First-principles data

| Compound | Space group | Theory | Result |
|---|---|---|---|
| O-Ti2NbAl | - | r²SCAN | E_form -0.30 eV atom⁻¹ |
| tetragonal lead diselenide (PbSe2) | I4/mcm, no. 140 | r²SCAN | density ρ 7.41 g cm⁻³; energy above the lowest-energy combination of other phases 43 meV atom⁻¹; atomization energy per atom 3.03 eV atom⁻¹ |
| monoclinic CaTm2Te4 | P2/m, no. 10 | r²SCAN+rVV10 | E_form -1.70 eV atom⁻¹ |
| BiOS | Cmce | r²SCAN | G 33 GPa; elastic modulus (E) 87 GPa |
| orthorhombic TiSnS3 | Pnma, no. 62 | HSE06+D3 | computed band-gap energy 0.60 eV |
| trigonal Bi3Ge6MoO18 | P3, no. 143 | r²SCAN | density ρ 5.89 g cm⁻³; energy above the lowest-energy combination of other phases 113 meV atom⁻¹; atomization energy per atom 4.72 eV atom⁻¹ |
| tetragonal BeZnSi2P4 | I-4, no. 82 | r²SCAN | volume 17.8 A^3/atom |
| orthorhombic tin monotelluride (SnTe) | Cmcm, no. 63 | optB86b-vdW | total magnetic moment per atom 0.00 μ_B/atom |